[B3LYP-D4/C-PCM] second transition state in the aqueous cleavage of the Si-Si bond of Si(SiH3)(OH)2-SiH3 (a cluster model of silicon) by HF with H3O⁺, 3 further explicit waters, etchant at 1 mol/L, its parts already together, associative path; at this point: Si-Si breaks and 2 H transfers: Si-Si distance (bond to the leaving group) = 3.511 Å, magnitude of the imaginary frequency = 62 cm-1
[HSE06-D3//r2SCAN+rVV10] GaMe3 adsorbed on bare bixbyite In2O3(111), non-dissociative adsorption, θ = 0.56 nm⁻² (remark: not checked against measurements; at best metastable, as a reacted form is lower in r2SCAN+rVV10): adsorption energy (negative if bound) = -1.65 eV
[HSE06] wurtzite gallium nitride, defect pair of P substituting for N and a missing N atom, charge 0, spin 1/2, about Cs symmetry, nucleus: Ga with 4 N at 1.93 to 1.94 Å, 6.19 Å from the atom with the most spin (remark: the isotropic part lacks core polarization): principal ⁶⁹Ga hyperfine value (smallest in size) = 53.1 MHz, principal ⁶⁹Ga hyperfine value (middle in size) = 53.3 MHz, principal ⁶⁹Ga hyperfine value (largest in size) = 67.7 MHz
[optB88-vdW//rev-vdW-DF2] CHCCHCHC adsorbed on an aluminum-terminated γ-TiAl(110) slab (remark: the same calculation in rev-vdW-DF2 missed its lab check): formation energy (against CH4(g) and H2(g)) = 5.10 eV